First-principles data

Calculations on ordered BeSe0.625S0.375 in I-4m2, #119 with PET-MAD-S 1.6+D3(BJ) (machine-learned potential) yield an excess enthalpy over a mechanical mixture of F-43m BeSe and F-43m BeS of 15.65 meV per atom.
Calculations on Be2SeS in P-4m2 with DFT-LDA yield an excess enthalpy over a mechanical mixture of F-43m BeSe and F-43m BeS of 14.19 meV per atom.